DFT results

* Sr2NbN3 (C2/c), O on N's site, site 8f at 0.17 0.34 0.37: r2SCAN with HSE06 band edges number of unpaired electrons (q = +1) 0.00, number of unpaired electrons (q = 0) 1, number of unpaired electrons (q = -1) 0.00
* GaZn2PtSc4(10-11) surface (R-3m, #166), a half layer of Ga termination above Sc: r2SCAN surface energy σ 1.54 J m⁻²
* In6Se7 (P21/m), As on Se's site, site 2e at 0.24 0.25 0.23: r2SCAN+rVV10 with HSE06 band edges trap level Et − Ev (0/-1) 0.00 eV, trap depth Ec − Et (0/-1) 0.30 eV
* Sr3Ge2B6O16 (P-1, #2), Li replacing Sr, 1a site at x = 0, y = 0, z = 0, growth conditions giving the lowest defect formation energy: r2SCAN with HSE06 band edges (remark: further charges may be stable) defect formation energy at the valence band maximum (q = +1) 2.63 eV, defect formation energy at the valence band maximum (q = 0) 1.98 eV, defect formation energy at the valence band maximum (q = -1) 3.92 eV
* PdAgF6(100) surface (P-1, #2), F termination above 2 F, from the bulk band edges: HSE06 electron affinity χ 8.15 eV
* CaFeIrSi2 (I-4m2), neutral Ca vacancy, Ca-rich: r2SCAN formation enthalpy 3.51 eV
* IrS2 (Pnma), Se on S's site, site 4c at 0.49 0.25 0.72, in the growth that favours it most: r2SCAN with HSE06 band edges defect formation energy at the valence band maximum (q = 0) -0.04 eV
* HoB2 (P6/mmm), (10-10) surface, ending in B over B and, on the other side, ending in Ho over B: r2SCAN mean surface energy γ 2.62 J m⁻², average of the principal surface stresses (mean of both faces, tension positive) 1.6 N/m
* beta-silicon nitride, complex of Al replacing Si and Mg replacing Si: HSE06 binding energy for Fermi level in the middle of the gap (positive if bound) -1.45 eV, binding energy for Fermi level at the conduction band minimum (positive if bound) -1.45 eV, binding energy for neutral pair from neutral constituents (positive if bound) 0.47 eV
* WMg2O5(100) surface (Cmcm, #63), WMg2O5 termination above WMg2O5, from the bulk band edges: r2SCAN valence band maximum below the vacuum level 7.06 eV
* SrGeTeO6 (P312, #149), Ge-on-Te antisite: r2SCAN with HSE06 band edges (remark: further charges may be stable) ZPL position for electron capture by a center of charge -1 2.19 eV, relaxation energy E_rel (electron capture, initial charge -1) 1.28 eV, mean phonon energy Eph for capture of an electron by the -1 charge state 54 meV, lower-bound Huang-Rhys factor for capture of an electron by the defect with charge -1 23.6, classical ΔEb for nonradiative electron capture at charge -1 0.16 eV, vertical emission energy for radiative electron capture by the -1 state 0.91 eV
* Ca3Al2O6 (I4/mmm), Al vacancy: r2SCAN with HSE06 band edges ZPL position for electron capture by a center of charge -2 2.82 eV, relaxation energy E_rel (electron capture, initial charge -2) 1.34 eV, mean phonon energy Eph for capture of an electron by the -2 charge state 67 meV, lower-bound Huang-Rhys factor for capture of an electron by the defect with charge -2 20.0, classical ΔEb for nonradiative electron capture at charge -2 0.41 eV, vertical emission energy for radiative electron capture by the -2 state 1.48 eV
* monoclinic ZrO2 (P21/c), C on O's site, site 4e at 0.05 0.76 0.02: r2SCAN with HSE06 band edges trap level Et − Ev (+4/+3) 2.34 eV, trap depth Ec − Et (+4/+3) 2.87 eV, trap level Et − Ev (+1/-1) 2.80 eV, trap depth Ec − Et (+1/-1) 2.41 eV, trap level Et − Ev (-1/-2) 2.83 eV, trap depth Ec − Et (-1/-2) 2.38 eV
* strontium azide (Sr(N3)2) (Fddd, #70), (010) facet, 2 N termination above SrN2: r2SCAN calculated forbidden gap width at the crystal surface 3.74 eV
* Al3GaSb4 (P-43m, #215), Si replacing Ga: HSE06 trap level Et − Ev (+1/0) 1.11 eV, trap depth Ec − Et (+1/0) 0.01 eV
* Bi2BaO4 (C2/m, #12), Bi-on-Ba antisite: HSE06 (remark: further charges may be stable) trap level Et − Ev (+3/+1) 0.36 eV, trap depth Ec − Et (+3/+1) 3.36 eV
* La6SiSe2S3(001) surface (C2/m, #12), Se termination above La and, on the other side, La termination above S: r2SCAN+rVV10 mean surface energy γ 1.24 J m⁻², average of the principal surface stresses (mean of both faces, tension positive) 0.4 N/m
* GdI3 (R-3): r2SCAN+rVV10 exfoliation energy normalised by in-plane area 11.3 meV/Å^2, E_exfoliation 70 meV/atom, ionisation energy of the monolayer 6.89 eV
* Ba3AlB3O9 (R-3, #148), Ba vacancy, at the allowed chemical potentials that minimize its formation energy: r2SCAN with HSE06 band edges defect formation energy with EF halfway between the VBM and CBM -0.03 eV
* Cd4TeSe3 (R3m, #160), F replacing Te: DD-RSH-CAM trap level Et − Ev (+1/0) 1.30 eV, trap depth Ec − Et (+1/0) 0.01 eV
* Cu2SiSe0.312S2.688 (Cc), random alloy: HSE06 Eg to the CB edge at the BZ-boundary k-point (0, 1, 0) 2.58 eV, band gap from the valence band maximum to the conduction band edge near k = (0.6, 0, −0.59) 2.62 eV, Eg to the CB edge at the BZ-boundary k-point (0.5, 0.5, −0.5) 2.63 eV
* K2Au2SnS4 (P-1), K vacancy, site 2i at 0.03 0.26 0.08, in the growth that favours it most: r2SCAN+rVV10 with HSE06 band edges (remark: further charges may be stable) defect formation energy with EF halfway between the VBM and CBM 0.55 eV
* neptunium tetrachloride (NpCl4) (I41/amd, #141), (101) facet, Cl termination above Cl and 2 Cl, from the bulk band edges: HSE06 electron affinity χ 5.93 eV
* Heusler AlMnNi2(111) surface, a half layer of Ni termination above Mn: r2SCAN work function 4.17 eV
* CdCuAgSiSe4 (I-4, #82), Cr replacing Cu: HSE06 trap level Et − Ev (+1/0) 0.94 eV, trap depth Ec − Et (+1/0) 0.43 eV
* Mg2CrN3 (Cmc21), neutral Mg vacancy, Mg-rich: r2SCAN formation enthalpy 3.71 eV
* Hg2ZnTe3 (Cc), Hg vacancy, site 4a at 0 0.08 0: HSE06 trap level Et − Ev (0/-2) 0.21 eV, trap depth Ec − Et (0/-2) 0.45 eV
* Pt3ZnO6 (Cmmm, #65), neutral Pt vacancy, Pt-rich growth, Wyckoff site 2b at x = 0.5, y = 0, z = 0: r2SCAN unrelaxed formation energy E_f 1.94 eV
* double perovskite MgBa2TeO6(110) surface, 2 O termination above Ba2MgTeO2, from the bulk band edges: HSE06 valence band maximum below the vacuum level 7.23 eV
* Ir2SrO6(2-1-14) surface (P-31m, #162), SrO (out of SrIr2O2) termination above 2 O, Ir2O (out of SrIr2O2) and 2 O: r2SCAN surface energy σ 0.92 J m⁻²
* Ba2BO3Br (P-3m1, #164), K replacing Ba, 2d position, fractional coordinates 1/3, 2/3, 0.7, growth conditions that best promote this defect: r2SCAN with HSE06 band edges (remark: further charges may be stable) defect formation energy at the valence band maximum (q = 0) 0.98 eV, defect formation energy at the valence band maximum (q = -1) 2.04 eV
* bixbyite In2O3 (Ia-3), C on O's site next to F on O's site: HSE06 (remark: C_O–F_O(+7) may not be converged; C_O(+6) may not be converged) binding energy for Fermi level at the host's own trapped hole's level (positive if bound) -1.83 eV